Calculated properties

crystal & case & theory & remark & initial-state O 1s core-level binding energy shift relative to the O average in the defect-free film [eV] & initial-state O 1s core-level shift (CLS) from the same atom's binding energy in the pristine structure [eV] \\
\hline
amorphous In-Ga-Zn oxide (In:Ga:Zn = 3:1:2) & O atom (bonded to 2 In and 1 Zn; 3.18 Å from the defect) at interstitial H (charge -1; as H on metal; nearest metals Zn at 1.7 Å, Zn at 1.7 Å, In at 3.0 Å, In at 3.2 Å and Ga at 3.3 Å) & r²SCAN & not checked against measurements; a learned potential made the glass; the structure isn't a minimum in HSE06; usually not the lowest form at this charge; includes a lasting rearrangement of the glass; without the cell's charged background, about 0.2 eV higher per unit of positive charge; with the core hole its sign may differ & -1.07 & -0.36 \\